Calculated properties

Task: estimate the r2SCAN+rVV10 result for cesium hexabromotungstate(IV) (Cs2WBr6) in P4/mmm, #123.
Answer: formation energy -1.16 eV per atom
In the lab, Cs2WBr6 (Fm-3m) shows a formation enthalpy of -1132 kJ/mol, or -1.304 eV/atom (single crystal, 298 K).

Task: estimate the r2SCAN result for Gd2Pd4PtHg in Pmmm.
Answer: formation energy -0.82 eV per atom